DFT results

## Ag2AsS3 (space group Imm2), -4.5% biaxial strain in the (100) plane
PET-OMat-S (machine-learned potential) results
remark: without LO-TO splitting
highest zone-center phonon: 359 cm⁻¹

## CsClF$_{2}$ (space group R$\bar{3}$m)
r2SCAN results
static dielectric constant: 6.2

## Zr3S2Se4 (space group P-3m1), -1% biaxial strain in the (0001) plane
HISS results
calculated band gap: 1.09 eV

## Zr$_{4}$N (space group Cmmm)
r2SCAN results
density of states within about 0.2 eV of the Fermi level: 0.586 states/eV per atom

## KAgB$_{2}$O$_{4}$ (space group Cm)
PBEsol results
density: 3.192 g/cm³
mean distance to the nearest neighbour: 1.683 Å
lattice constant a: 11.26 Å
lattice constant b: 4.048 Å
lattice constant c: 5.847 Å
β of the conventional cell: 114.7 °

## Mg3HgS4 (space group P-43m), +1% biaxial strain in the (110) plane
PBEsol results
lowest optical phonon at the zone centre (negative if imaginary): 54.26 cm⁻¹
mean electronic relative permittivity: 5.141
long-wavelength refractive index (mean over directions): 2.267

## ZrTiLiIn (space group P4mm)
HSE06 results
density of states within about 0.2 eV of the Fermi level: 0.343 states/eV per atom

## ordered Al$_{0.5}$In$_{0.5}$Te (space group P4/mmm)
r2SCAN results
density of states within about 0.4 eV of the Fermi level: 0.378 states/eV per atom
highest zone-centre vibration of the computed cell: 137.6 cm⁻¹
energy of mixing from InTe and AlTe in the Fm-3m structure: 38.89 meV/atom

## BaRu$_{2}$GeAs (space group I4mm)
PET-OMat-S (machine-learned potential) results
elastic constant C44: 38.15 GPa
Poisson's ratio (Hill average): 0.212
longitudinal speed of sound in a polycrystal: 3.962 km/s
transverse speed of sound in a polycrystal: 2.394 km/s
elastic Debye temperature: 281.8 K

## InGaAlN$_{3}$ (space group P3m1)
PET-OMat-S (machine-learned potential) results
remark: without LO-TO splitting
highest zone-center phonon: 725 cm⁻¹

## Ba$_{2}$InO$_{3}$F (space group P4/nmm)
LDA results
calculated smallest direct gap: 2.730 eV

## CaCu$_{4}$P$_{2}$ (space group R$\bar{3}$m), -0.5% biaxial strain in the (0001) plane
LDA results
density of states within about 0.2 eV of the Fermi level: 0.208 states/eV per atom